With r2SCAN, we obtain for TiPdNiIn [F-43m, No. 216] a lowest optical phonon at the zone centre (negative if imaginary) of 94.82 cm⁻¹.
With BLYP, we obtain for NaCu2VSe4 [P-42m, No. 111] a calculated band gap of 0.65 eV.
Calculations on YZr2Ni2 [I4/mmm] with PBEsol yield a calculated band gap of 0.00 eV.
Calculations on LuAuOS [Cmme, No. 67] with r2SCAN yield a lowest optical phonon at the zone centre (negative if imaginary) of 18.84 cm⁻¹.
With r2SCAN, we obtain for ordered In0.875Al0.125P [R3m, No. 160] (lattice fixed to that of In7AlAs8) a mean distance to the nearest neighbour of 2.602 Å and a mean distance from the P site to its 4 nearest neighbours of 2.623 Å.
With DD-r2SCANH, we obtain for NaKH2 [R3m] a calculated band gap of 5.53 eV.
With LDA, we obtain for indium orthovanadate-III ((100) in-plane biaxial strain of -0.75%) an energy relative to the unstrained cell of 0.545 meV/atom and a mean in-plane stress, positive in tension of -0.875 GPa.
Calculations on BeZn2STe2 [P63mc, No. 186] with PBEsol yield a lowest optical phonon at the zone centre (negative if imaginary) of 29.10 cm⁻¹.
With PBEsol, we obtain for Sn2HfSiO8 [C2/m, No. 12] an energy of formation of -2.36 eV per atom.
With HSE06, we obtain for Ga3P2As [I-4m2, No. 119] (-3% (001) biaxial strain, out-of-plane dimension fixed) a calculated smallest direct gap of 2.335 eV, an energy relative to the unstrained cell of 25.00 meV/atom and a mean in-plane stress, positive in tension of -6.505 GPa.
Calculations on Nb2PdSi2 [Immm, No. 71] (uniaxial strain ε = -1.5% along [100]) with PBEsol yield a volume of 14.9 Å³ per atom.
With r2SCAN, we obtain for Al3P2As [Imm2, No. 44] (external pressure of 2 GPa) (remark: without LO-TO splitting) a top optical phonon of 451 cm⁻¹.
With PBEsol+DMFT, we obtain for Mo2RuAl3 [P63/mmc, No. 194] a largest lasting moment of a d shell in the paramagnet of 0.098 μB, a largest instantaneous moment of a d shell of 1.792 μB and a mass enhancement of the quasiparticles of 1.116.
With r2SCAN+SOC, we obtain for paramontroseite vanadium(IV) oxide ((001) in-plane biaxial strain of -2%) a density of states within about 0.4 eV of the Fermi level of 0.375 states/eV per atom, a largest spin moment on one atom of 1.080 μB and a largest orbital moment on one atom, in size of 0.018 μB.
With r2SCAN+D3(BJ), we obtain for SnGeSe4 [C2/m] (-0.75% biaxial strain in the (100) plane) a longest distance from Se to its first shell of neighbours of 2.683 Å and a strain normal to the (100) plane of 0.624 %.
Calculations on magnesium aluminum oxide spinel [Fd-3m, No. 227] (under uniaxial strain of -4.5% in the [111] direction, other dimensions fixed) with HSEsol yield a calculated band gap of 7.29 eV.